Simulation summary

According to PBEsol, tetragonal La4Au3Li (P4/mmm, no. 123) has an elastic stiffness coefficient c33 of 55.27 GPa, an elastic stiffness coefficient c44 of 19.71 GPa, a νH of 0.351, a polycrystalline longitudinal sound velocity of 2.776 km/s, a vt (polycrystal) of 1.329 km/s and a Debye characteristic temperature from elastic data of 149.4 K.
According to PBEsol, LaPt3Zn2 (P6/mmm) has an elastic stiffness coefficient c33 of 292.2 GPa, an elastic stiffness coefficient c44 of 65.79 GPa, an isotropically averaged Drude plasma energy of 4.826 eV, an intraband plasma frequency ωp (E ∥ ab) of 3.619 eV, a ħω_p,c of 6.610 eV and a ⟨ρλ⟩ (orientational average) of 14.72 10⁻¹⁶ Ω m².
According to r²SCAN, Ga4PAs3 (P-4m2) has an elastic stiffness coefficient c33 of 123.9 GPa, an elastic stiffness coefficient c44 of 62.78 GPa, a νH of 0.233, an empirically estimated Vickers hardness of 7.538 GPa, a polycrystalline longitudinal sound velocity of 5.344 km/s and a vt (polycrystal) of 3.151 km/s.
According to PBE0, tetragonal Rb2ZnGeTe4 (I-42m, no. 121) has an elastic stiffness coefficient c33 of 54.88 GPa, an elastic stiffness coefficient c44 of 7.14 GPa, a νH of 0.265, a polycrystalline longitudinal sound velocity of 2.480 km/s, a vt (polycrystal) of 1.401 km/s and a Debye characteristic temperature from elastic data of 141.8 K.
According to PBEsol, rhombohedral Ta3C2 (R-3c, no. 167) has an elastic stiffness coefficient c33 of 492.2 GPa, an elastic stiffness coefficient c44 of 161.3 GPa, a νH of 0.280, a polycrystalline longitudinal sound velocity of 5.810 km/s, a vt (polycrystal) of 3.210 km/s and a Debye characteristic temperature from elastic data of 457.6 K.
At the WC level, Rb2AlF6 (P-3m1) shows an elastic stiffness coefficient c33 of 30.83 GPa, an elastic stiffness coefficient c44 of 9.92 GPa, a νH of 0.318, a polycrystalline longitudinal sound velocity of 3.331 km/s, a vt (polycrystal) of 1.721 km/s and a Debye characteristic temperature from elastic data of 231.8 K.
At the PBEsol level, Ir4NbV3 (I4/mmm) shows an elastic stiffness coefficient c33 of 441.4 GPa, an elastic stiffness coefficient c44 of 161.2 GPa, a νH of 0.310, a polycrystalline longitudinal sound velocity of 5.559 km/s, a vt (polycrystal) of 2.918 km/s and a Debye characteristic temperature from elastic data of 403.0 K.
According to PBEsol, trigonal ScHf3O2S2 (P3m1, no. 156) has an elastic stiffness coefficient c33 of 260.2 GPa, an elastic stiffness coefficient c44 of 103.7 GPa, a νH of 0.294, a polycrystalline longitudinal sound velocity of 5.326 km/s, a vt (polycrystal) of 2.876 km/s and a Debye characteristic temperature from elastic data of 398.3 K.
At the PBEsol level, hexagonal PtNi2Cu3 (P-6m2, no. 187) shows an elastic stiffness coefficient c33 of 341.3 GPa, an elastic stiffness coefficient c44 of 52.07 GPa, a νH of 0.330, a polycrystalline longitudinal sound velocity of 5.161 km/s, a vt (polycrystal) of 2.598 km/s and a Debye characteristic temperature from elastic data of 380.1 K.
At the r²SCAN level, rhombohedral Mg4SiGe (R-3m, no. 166) shows an elastic stiffness coefficient c33 of 124.9 GPa, an elastic stiffness coefficient c44 of 51.37 GPa, a νH of 0.160, a polycrystalline longitudinal sound velocity of 6.988 km/s, a vt (polycrystal) of 4.446 km/s and a Debye characteristic temperature from elastic data of 525.4 K.
According to PBEsol, trigonal Ti3Mo2Ge3C8 (P3m1, no. 156) has an elastic stiffness coefficient c33 of 355.7 GPa, an elastic stiffness coefficient c44 of 34.64 GPa, a νH of 0.347, a polycrystalline longitudinal sound velocity of 7.082 km/s, a vt (polycrystal) of 3.424 km/s and a Debye characteristic temperature from elastic data of 493.8 K.
At the PBEsol level, BaPdSiGe2 (I4mm) shows an elastic stiffness coefficient c33 of 134.7 GPa, an elastic stiffness coefficient c44 of 53.00 GPa, a νH of 0.275, a polycrystalline longitudinal sound velocity of 4.606 km/s, a vt (polycrystal) of 2.565 km/s and a Debye characteristic temperature from elastic data of 311.0 K.
At the PBEsol level, Nb3C2 (P4/mbm) shows an elastic stiffness coefficient c33 of 461.6 GPa, an elastic stiffness coefficient c44 of 148.9 GPa, a νH of 0.266, a polycrystalline longitudinal sound velocity of 7.544 km/s, a vt (polycrystal) of 4.259 km/s and a Debye characteristic temperature from elastic data of 618.9 K.
According to HSE06, tetragonal Ca2IrCdC (P4/mmm, no. 123) has an elastic stiffness coefficient c33 of 397.4 GPa, an elastic stiffness coefficient c44 of 33.98 GPa, a νH of 0.252, a polycrystalline longitudinal sound velocity of 4.682 km/s, a vt (polycrystal) of 2.695 km/s and a Debye characteristic temperature from elastic data of 324.6 K.
According to PBEsol, hexagonal HfTaCS (P-6m2, no. 187) has an elastic stiffness coefficient c33 of 362.8 GPa, an elastic stiffness coefficient c44 of 156.8 GPa, a νH of 0.244, a polycrystalline longitudinal sound velocity of 5.612 km/s, a vt (polycrystal) of 3.266 km/s and a Debye characteristic temperature from elastic data of 449.6 K.
At the PBEsol level, BaCo2Si2 (I4/mmm) shows an elastic stiffness coefficient c33 of 80.84 GPa, an elastic stiffness coefficient c44 of 62.32 GPa, an isotropically averaged Drude plasma energy of 3.044 eV, an intraband plasma frequency ωp (E ∥ ab) of 2.654 eV, a ħω_p,c of 3.703 eV and a ⟨ρλ⟩ (orientational average) of 23.82 10⁻¹⁶ Ω m².
At the PBEsol level, rhombohedral Ti3NbC2 (R-3m, no. 166) shows an elastic stiffness coefficient c33 of 261.7 GPa, an elastic stiffness coefficient c44 of 26.26 GPa, a νH of 0.352, a polycrystalline longitudinal sound velocity of 6.537 km/s, a vt (polycrystal) of 3.123 km/s and a Debye characteristic temperature from elastic data of 443.5 K.
According to PBEsol, rhombohedral lead hafnium oxide (R3m, no. 160) has an elastic stiffness coefficient c33 of 210.7 GPa, an elastic stiffness coefficient c44 of 62.14 GPa, a νH of 0.297, a polycrystalline longitudinal sound velocity of 4.830 km/s, a vt (polycrystal) of 2.595 km/s and a Debye characteristic temperature from elastic data of 357.1 K.
According to PBEsol, tetragonal Ru2IrNi2Al5 (P4mm, no. 99) has an elastic stiffness coefficient c33 of 343.3 GPa, an elastic stiffness coefficient c44 of 122.3 GPa, a νH of 0.274, a polycrystalline longitudinal sound velocity of 6.403 km/s, a vt (polycrystal) of 3.570 km/s and a Debye characteristic temperature from elastic data of 507.7 K.
At the r²SCAN level, Lu2YAlO6 (R-3) shows an elastic stiffness coefficient c33 of 202.6 GPa, an elastic stiffness coefficient c44 of 52.50 GPa, a νH of 0.269, a polycrystalline longitudinal sound velocity of 5.648 km/s, a vt (polycrystal) of 3.173 km/s and a Debye characteristic temperature from elastic data of 455.2 K.
At the PBEsol level, hexagonal SrMg3Cd2 (P6/mmm, no. 191) shows an elastic stiffness coefficient c33 of 82.32 GPa, an elastic stiffness coefficient c44 of 24.99 GPa, an isotropically averaged Drude plasma energy of 5.130 eV, a ħω_p,c of 5.369 eV, a ⟨ρλ⟩ (orientational average) of 14.27 10⁻¹⁶ Ω m² and a ρλ figure of merit for c-axis transport of 14.20 10⁻¹⁶ Ω m².
According to PBEsol, hexagonal Sc2PBi (P6_3/mmc, no. 194) has an elastic stiffness coefficient c33 of 127.9 GPa, an elastic stiffness coefficient c44 of 62.13 GPa and a νH of 0.369.
At the PBEsol level, BaCuP (P63/mmc) shows an elastic stiffness coefficient c33 of 105.5 GPa, an elastic stiffness coefficient c44 of 39.31 GPa, a νH of 0.250, a polycrystalline longitudinal sound velocity of 4.582 km/s, a vt (polycrystal) of 2.645 km/s and a Debye characteristic temperature from elastic data of 310.0 K.
At the rVV10 level, trigonal ZrSn2Se4Te2 (P3m1, no. 156) shows an elastic stiffness coefficient c33 of 34.99 GPa, an elastic stiffness coefficient c44 of 6.44 GPa and a νH of 0.320.
According to PBEsol, rhombohedral cadmium metastannate (R3c, no. 161) has an elastic stiffness coefficient c33 of 197.4 GPa, an elastic stiffness coefficient c44 of 72.15 GPa, a νH of 0.308, a polycrystalline longitudinal sound velocity of 5.900 km/s, a vt (polycrystal) of 3.108 km/s and a Debye characteristic temperature from elastic data of 446.8 K. When CdSnO3 (perovskite structure, Pnma) is measured, the longitudinal speed of sound is 6.33 km/s (polycrystal) and the transverse speed of sound is 3.38 km/s (polycrystal).
At the r²SCAN level, In4PAs2Sb (I-4) shows an elastic stiffness coefficient c33 of 80.71 GPa, an elastic stiffness coefficient c44 of 37.08 GPa, a νH of 0.284, an empirically estimated Vickers hardness of 4.256 GPa, a polycrystalline longitudinal sound velocity of 4.163 km/s and a vt (polycrystal) of 2.287 km/s.
At the r²SCAN level, AlP (P42/mnm) shows an elastic stiffness coefficient c33 of 174.3 GPa, an elastic stiffness coefficient c44 of 39.87 GPa, a νH of 0.313, an empirically estimated Vickers hardness of 5.396 GPa, a polycrystalline longitudinal sound velocity of 7.643 km/s and a vt (polycrystal) of 3.988 km/s. When AlP (zincblende, F-43m) is measured, the Knoop hardness is 500 kgf/mm², or 4.9 GPa.
At the PBEsol level, tetragonal Gd3HfO (P-4m2, no. 115) shows an elastic stiffness coefficient c33 of 123.7 GPa, an elastic stiffness coefficient c44 of 54.65 GPa, a highest phonon frequency at q = 0 for the cell used in the calculation of 391.1 cm-1, a maximum atom-resolved spin moment of 6.941 μB, a νH of 0.273 and a polycrystalline longitudinal sound velocity of 3.717 km/s.
At the PBEsol level, tetragonal Sr3In2O5Se (P4/mmm, no. 123) shows an elastic stiffness coefficient c33 of 94.51 GPa, an elastic stiffness coefficient c44 of 16.37 GPa, a νH of 0.359, a polycrystalline longitudinal sound velocity of 4.583 km/s, a vt (polycrystal) of 2.151 km/s and a Debye characteristic temperature from elastic data of 279.4 K.
At the PBEsol level, tetragonal ScTi2TaO8 (I-4m2, no. 119) shows an elastic stiffness coefficient c33 of 372.6 GPa, an elastic stiffness coefficient c44 of 12.62 GPa and a νH of 0.417.
According to r²SCAN, tetragonal Hf4PdAl (I422, no. 97) has an elastic stiffness coefficient c33 of 160.6 GPa, an elastic stiffness coefficient c44 of 36.85 GPa, a νH of 0.412, a polycrystalline longitudinal sound velocity of 3.673 km/s, a vt (polycrystal) of 1.418 km/s and a Debye characteristic temperature from elastic data of 177.0 K.
At the vdW-DF2 level, Cs2AuI (R-3m) shows an elastic stiffness coefficient c33 of 12.67 GPa, an elastic stiffness coefficient c44 of 8.53 GPa, a νH of 0.300, a polycrystalline longitudinal sound velocity of 1.914 km/s, a vt (polycrystal) of 1.023 km/s and a Debye characteristic temperature from elastic data of 88.61 K.